First-principles data

tetragonal Sn$_{4}$NiPd [P4/mmm]
functional: MACE-MPA-0 (machine-learned potential)
bulk modulus K: 76 GPa